First-principles data

r²SCAN+U predicts that Mg1 O2 V1 (space group R-3m) has a total magnetic moment per atom of 0.00 μB per atom.